Q: What does PET-OMat-S (machine-learned potential) give for Fe2NiSn (Ama2, orthorhombic)?
A: The lowest optical phonon frequency at Γ (imaginary shown as negative) is 96.50 cm^-1.